Computed values

Ge2LuO7Y (C2) by HSE06 (remark: doubtful: it includes the strain energy of another functional's geometry) → energy of mixing from Lu2Ge2O7 and Y2Ge2O7 in the C2/m structure -1.001 meV/atom